Crystal; Case; Method; Remark; Result
bare Ru(0001); "reaction C8H20NSi* + H2O → SiMe2(nBu)(NMe2) + OH* at a full inhibitor layer of butyl(dimethylamino)dimethylsilane (bound by SiMe2(nBu)(NMe2) → SiC8H20N* + ½ H2; 1.9 per nm²), 1.57 nm² cell, gas at 10 Pa"; transition-state theory on r2SCAN+rVV10; this method missed its lab check on layers' densities and losses; "k_B T² d ln k/dT for the reaction from the adsorbed state at 250 °C 0.81 eV; base-10 logarithm of the Arrhenius A factor for reaction from the adsorbed precursor state in s⁻¹ at 250 °C 12.8; log k (base 10, k in s⁻¹) for the surface reaction from the adsorbed state at 250 °C 5.0; log10(k_−1/s⁻¹) for the reverse step at 250 °C 6.4; Arrhenius activation energy of the gaseous product's desorption step, 250 °C 1.13 eV; log10 of the product desorption prefactor in s⁻¹ (250 °C) 19.2"
Mo native oxide, modeled as a-MoO3 with 4.1 OH/nm²; "reaction O-H* + HfCl4 → O-HfCl3* + HCl at a full inhibitor layer of pyridine (bound by pyridine → C5H4N* + H*; 2.0 per nm²), 1.46 nm² cell, gas at 10 Pa"; transition-state theory on rev-vdW-DF2//r2SCAN+rVV10; "not checked against measurements; from a constrained structure, not a true saddle; its electronic state is in doubt; one patch of a glass that a learned potential made; with estimated vibrations"; "k_B T² d ln k/dT for the reaction from the adsorbed state at 250 °C 0.76 eV; log k (base 10, k in s⁻¹) for the surface reaction from the adsorbed state at 250 °C 5.8"